{"formula": "wurtzite ZnO", "sg": "P63mc", "case": "Ag on Zn's site next to F on O's site, charge +1, spin 1/2, about Cs symmetry, nucleus: Zn with 4 O at 1.96 to 1.98 Å, 3.53 Å from the atom with the most spin", "xc": "r2SCAN on HSE06 geometries", "⁶⁷Zn quadrupolar coupling constant C_Q [MHz]": 3.13, "local spin population from Voronoi analysis [electrons]": 0.008}
{"formula": "alpha-Al2O3", "sg": "R-3c", "case": "Ge on Al's site next to Zn on Al's site, charge +1, spin 1/2, about C1 symmetry, nucleus: Zn with 6 O at 1.92 to 2.18 Å, part of the defect, 2.08 Å from the atom with the most spin", "xc": "PBEsol on HSE06 geometries", "⁶⁷Zn quadrupolar coupling constant C_Q [MHz]": -29.4, "local spin population from Voronoi analysis [electrons]": 0.139}